DFT (r2SCAN) gives sulvanite-type Cu3S4Ta an electron occupation of the 3d subshell per copper atom of 9.7, a copper 3d band centre (filled states only, valence band top at zero) of -2.07 eV, an electron occupation of the 5d subshell per tantalum atom of 4.0, an electron occupation of the 3p subshell per sulfur atom of 4.6 and a sulfur 3p band centre (filled states only, valence band top at zero) of -3.58 eV.
DFT (r2SCAN) gives BaLa2In2 in P4/mbm an electron occupation of the 5p subshell per barium atom of 5.9, a centre of gravity of the occupied Ba 5p states with respect to the Fermi energy of -14.55 eV, an electron occupation of the 5d subshell per lanthanum atom of 2.3, a centre of gravity of the occupied La 5d states with respect to the Fermi energy of -1.59 eV, an electron occupation of the 4f subshell per lanthanum atom of 0.2 and a centre of gravity of the occupied La 4f states with respect to the Fermi energy of -0.76 eV.
r2SCAN+rVV10 predicts that 1T-CrS2 has an electron occupation of the 3d subshell per chromium atom of 4.8, a centre of gravity of the occupied Cr 3d states with respect to the Fermi energy of -2.29 eV, an electron occupation of the 3p subshell per sulfur atom of 4.4 and a centre of gravity of the occupied S 3p states with respect to the Fermi energy of -2.91 eV.
r2SCAN+rVV10 predicts that Cl4ORb2Se in Cmcm, #63 has an electron occupation of the 4p subshell per rubidium atom of 6.0, a rubidium 4p band centre (filled states only, valence band top at zero) of -8.61 eV, an electron occupation of the 2p subshell per oxygen atom of 4.7, an oxygen 2p band centre (filled states only, valence band top at zero) of -2.59 eV, an electron occupation of the 4p subshell per selenium atom of 2.3 and a selenium 4p band centre (filled states only, valence band top at zero) of -4.59 eV.
r2SCAN+rVV10 gives C12H17ClN2OS in P-1, #2 an electron occupation of the 2p subshell per carbon atom of 2.8, a carbon 2p band centre (filled states only, valence band top at zero) of -5.21 eV, an electron occupation of the 1s subshell per hydrogen atom of 0.6, a hydrogen 1s band centre (filled states only, valence band top at zero) of -5.69 eV, an electron occupation of the 2p subshell per oxygen atom of 4.7 and an oxygen 2p band centre (filled states only, valence band top at zero) of -5.20 eV.
DFT (r2SCAN) predicts that MgNi2Sn2Ti in R3m, #160 has an electron occupation of the 5p subshell per tin atom of 3.4 and a centre of gravity of the occupied Sn 5p states with respect to the Fermi energy of -2.64 eV.
r2SCAN+U predicts that BiFeO3 in C2/c, #15 has an electron occupation of the 6s subshell per bismuth atom of 1.8, a bismuth 6s band centre (filled states only, valence band top at zero) of -8.31 eV, an electron occupation of the 6p subshell per bismuth atom of 1.3, a bismuth 6p band centre (filled states only, valence band top at zero) of -3.51 eV, an electron occupation of the 3d subshell per iron atom of 5.7 and an iron 3d band centre (filled states only, valence band top at zero) of -5.57 eV.
DFT (r2SCAN) predicts that AlSnZn11 in C2/m, #12 has an electron occupation of the 5p subshell per tin atom of 3.0 and a centre of gravity of the occupied Sn 5p states with respect to the Fermi energy of -3.80 eV.
DFT (r2SCAN) gives CeLi3Se3 in R-3, #148 an electron occupation of the 5d subshell per cerium atom of 1.8, an electron occupation of the 4f subshell per cerium atom of 1.2, a cerium 4f band centre (filled states only, valence band top at zero) of -0.22 eV, an electron occupation of the 4p subshell per selenium atom of 5.0 and a selenium 4p band centre (filled states only, valence band top at zero) of -2.70 eV.
r2SCAN+rVV10 gives LaPaTe4 in P21/m, #11 an electron occupation of the 5d subshell per lanthanum atom of 2.0, an electron occupation of the 4f subshell per lanthanum atom of 0.2, a centre of gravity of the occupied La 4f states with respect to the Fermi energy of -2.13 eV, an electron occupation of the 6d subshell per protactinium atom of 2.6, an electron occupation of the 5f subshell per protactinium atom of 1.9 and a centre of gravity of the occupied Pa 5f states with respect to the Fermi energy of -1.06 eV.
DFT (r2SCAN) predicts that CoCuGe2Zr2 in P3m1, #156 has an electron occupation of the 4s subshell per germanium atom of 1.4, a centre of gravity of the occupied Ge 4s states with respect to the Fermi energy of -9.84 eV, an electron occupation of the 4p subshell per germanium atom of 3.2 and a centre of gravity of the occupied Ge 4p states with respect to the Fermi energy of -3.76 eV.
DFT (r2SCAN) gives CCrFeSc2Si2 in Cm, #8 an electron occupation of the 3d subshell per scandium atom of 1.9, a centre of gravity of the occupied Sc 3d states with respect to the Fermi energy of -2.35 eV, an electron occupation of the 3d subshell per chromium atom of 5.2, a centre of gravity of the occupied Cr 3d states with respect to the Fermi energy of -2.20 eV, an electron occupation of the 3d subshell per iron atom of 6.8 and a centre of gravity of the occupied Fe 3d states with respect to the Fermi energy of -2.49 eV.
r2SCAN+rVV10 predicts that K3Pu2S6Zr in C2/m, #12 has an electron occupation of the 3p subshell per sulfur atom of 4.8 and a centre of gravity of the occupied S 3p states with respect to the Fermi energy of -3.91 eV.
DFT (r2SCAN) predicts that Ba6In2Ni in P21/c, #14 has an electron occupation of the 5p subshell per barium atom of 6.0, a centre of gravity of the occupied Ba 5p states with respect to the Fermi energy of -14.36 eV, an electron occupation of the 3d subshell per nickel atom of 9.2, a centre of gravity of the occupied Ni 3d states with respect to the Fermi energy of -1.56 eV, an electron occupation of the 5s subshell per indium atom of 1.7 and a centre of gravity of the occupied In 5s states with respect to the Fermi energy of -4.89 eV.
DFT (r2SCAN) gives Cm4Zr3TiO14 in R-3m, #166 an electron occupation of the 3d subshell per titanium atom of 1.9, a titanium 3d band centre (filled states only, valence band top at zero) of -3.70 eV, an electron occupation of the 2p subshell per oxygen atom of 4.9 and an oxygen 2p band centre (filled states only, valence band top at zero) of -2.93 eV.
r2SCAN+rVV10 predicts that C4H4ClNOS in P21/c has an electron occupation of the 2p subshell per nitrogen atom of 3.1, a nitrogen 2p band centre (filled states only, valence band top at zero) of -5.07 eV, an electron occupation of the 3p subshell per sulfur atom of 3.6, a sulfur 3p band centre (filled states only, valence band top at zero) of -3.86 eV, an electron occupation of the 3p subshell per chlorine atom of 5.0 and a chlorine 3p band centre (filled states only, valence band top at zero) of -3.83 eV.
r2SCAN+rVV10 gives FGa2La6N in Fm-3m, #225 an electron occupation of the 5d subshell per lanthanum atom of 2.0, a centre of gravity of the occupied La 5d states with respect to the Fermi energy of -1.65 eV, an electron occupation of the 4f subshell per lanthanum atom of 0.2, a centre of gravity of the occupied La 4f states with respect to the Fermi energy of -1.92 eV, an electron occupation of the 4s subshell per gallium atom of 1.2 and a centre of gravity of the occupied Ga 4s states with respect to the Fermi energy of -5.76 eV.
r2SCAN+U gives CrCsF6Mg in P312, #149 an electron occupation of the 5p subshell per cesium atom of 6.0, a cesium 5p band centre (filled states only, valence band top at zero) of -5.93 eV, an electron occupation of the 3d subshell per chromium atom of 3.9, a chromium 3d band centre (filled states only, valence band top at zero) of -1.95 eV, an electron occupation of the 2p subshell per fluorine atom of 5.7 and a fluorine 2p band centre (filled states only, valence band top at zero) of -3.50 eV.
DFT (r2SCAN) gives Au3MoTi4 in P4/mmm, #123 an electron occupation of the 3d subshell per titanium atom of 2.9, a centre of gravity of the occupied Ti 3d states with respect to the Fermi energy of -1.72 eV, an electron occupation of the 4d subshell per molybdenum atom of 5.5, a centre of gravity of the occupied Mo 4d states with respect to the Fermi energy of -1.87 eV, an electron occupation of the 5d subshell per gold atom of 9.6 and a centre of gravity of the occupied Au 5d states with respect to the Fermi energy of -5.26 eV.
DFT (r2SCAN) predicts that B6Nb2Y in P6/mmm, #191 has an electron occupation of the 4d subshell per yttrium atom of 2.3, a centre of gravity of the occupied Y 4d states with respect to the Fermi energy of -4.45 eV, an electron occupation of the 4d subshell per niobium atom of 4.0, a centre of gravity of the occupied Nb 4d states with respect to the Fermi energy of -3.89 eV, an electron occupation of the 2p subshell per boron atom of 2.4 and a centre of gravity of the occupied B 2p states with respect to the Fermi energy of -5.19 eV.
r2SCAN+U predicts that BaMg30NiO32 in P4/mmm, #123 has an electron occupation of the 5p subshell per barium atom of 5.6, a barium 5p band centre (filled states only, valence band top at zero) of -10.10 eV, an electron occupation of the 3d subshell per nickel atom of 8.2, a nickel 3d band centre (filled states only, valence band top at zero) of -2.97 eV, an electron occupation of the 2p subshell per oxygen atom of 5.5 and an oxygen 2p band centre (filled states only, valence band top at zero) of -3.12 eV.
r2SCAN+rVV10 predicts that C5H7Cl4N2Sb in P21/c, #14 has an electron occupation of the 5s subshell per antimony atom of 1.9, an antimony 5s band centre (filled states only, valence band top at zero) of -7.10 eV, an electron occupation of the 5p subshell per antimony atom of 1.7, an antimony 5p band centre (filled states only, valence band top at zero) of -3.51 eV, an electron occupation of the 2p subshell per carbon atom of 2.8 and a carbon 2p band centre (filled states only, valence band top at zero) of -5.14 eV.
DFT (r2SCAN) gives CaGa3Mg in Cmcm, #63 an electron occupation of the 4s subshell per gallium atom of 1.2, a centre of gravity of the occupied Ga 4s states with respect to the Fermi energy of -6.62 eV, an electron occupation of the 4p subshell per gallium atom of 2.8 and a centre of gravity of the occupied Ga 4p states with respect to the Fermi energy of -2.49 eV.
DFT (r2SCAN) gives CeN2Pr in R-3m, #166 an electron occupation of the 5d subshell per cerium atom of 1.6, a centre of gravity of the occupied Ce 5d states with respect to the Fermi energy of -2.85 eV, an electron occupation of the 4f subshell per cerium atom of 1.0, a centre of gravity of the occupied Ce 4f states with respect to the Fermi energy of -1.13 eV, an electron occupation of the 5d subshell per praseodymium atom of 1.6 and a centre of gravity of the occupied Pr 5d states with respect to the Fermi energy of -2.56 eV.
DFT (r2SCAN) gives AlGe2Ru3 in Cmmm, #65 an electron occupation of the 4p subshell per germanium atom of 2.5 and a centre of gravity of the occupied Ge 4p states with respect to the Fermi energy of -4.68 eV.
DFT (r2SCAN) predicts that SbTi2 in I4/mmm, #139 has an electron occupation of the 3d subshell per titanium atom of 3.0, a centre of gravity of the occupied Ti 3d states with respect to the Fermi energy of -1.58 eV, an electron occupation of the 5s subshell per antimony atom of 1.5, a centre of gravity of the occupied Sb 5s states with respect to the Fermi energy of -10.52 eV, an electron occupation of the 5p subshell per antimony atom of 3.8 and a centre of gravity of the occupied Sb 5p states with respect to the Fermi energy of -3.88 eV.
DFT (r2SCAN) predicts that La3Ni2Si7 in Cmmm has an electron occupation of the 5d subshell per lanthanum atom of 2.5, a centre of gravity of the occupied La 5d states with respect to the Fermi energy of -3.09 eV, an electron occupation of the 4f subshell per lanthanum atom of 0.2, a centre of gravity of the occupied La 4f states with respect to the Fermi energy of -1.84 eV, an electron occupation of the 3d subshell per nickel atom of 8.8 and a centre of gravity of the occupied Ni 3d states with respect to the Fermi energy of -2.64 eV.
DFT (r2SCAN) predicts that ordered Ba0.1875Sr0.8125 in Amm2, #38 has an electron occupation of the 5p subshell per barium atom of 6.0 and a centre of gravity of the occupied Ba 5p states with respect to the Fermi energy of -14.63 eV.
DFT (r2SCAN) gives CoLa2Rh in Amm2, #38 an electron occupation of the 5d subshell per lanthanum atom of 2.2, a centre of gravity of the occupied La 5d states with respect to the Fermi energy of -1.90 eV, an electron occupation of the 4f subshell per lanthanum atom of 0.2, a centre of gravity of the occupied La 4f states with respect to the Fermi energy of -1.58 eV, an electron occupation of the 3d subshell per cobalt atom of 7.7 and a centre of gravity of the occupied Co 3d states with respect to the Fermi energy of -2.01 eV.
r2SCAN+rVV10 gives NHS2O4Cl2 in P21/c an electron occupation of the 2p subshell per nitrogen atom of 4.2, a nitrogen 2p band centre (filled states only, valence band top at zero) of -4.77 eV, an electron occupation of the 1s subshell per hydrogen atom of 0.5, a hydrogen 1s band centre (filled states only, valence band top at zero) of -8.04 eV, an electron occupation of the 3p subshell per sulfur atom of 1.5 and a sulfur 3p band centre (filled states only, valence band top at zero) of -6.42 eV.
DFT (r2SCAN) gives Ge6Rh7Tm4 in Im-3m, #229 an electron occupation of the 5d subshell per thulium atom of 2.1, a centre of gravity of the occupied Tm 5d states with respect to the Fermi energy of -3.19 eV, an electron occupation of the 4d subshell per rhodium atom of 8.3, a centre of gravity of the occupied Rh 4d states with respect to the Fermi energy of -2.74 eV, an electron occupation of the 4s subshell per germanium atom of 1.3 and a centre of gravity of the occupied Ge 4s states with respect to the Fermi energy of -9.18 eV.
DFT (r2SCAN) gives AgBiO6Y2 in R3, #146 an electron occupation of the 6p subshell per bismuth atom of 1.1, a bismuth 6p band centre (filled states only, valence band top at zero) of -4.53 eV, an electron occupation of the 2p subshell per oxygen atom of 5.0 and an oxygen 2p band centre (filled states only, valence band top at zero) of -2.53 eV.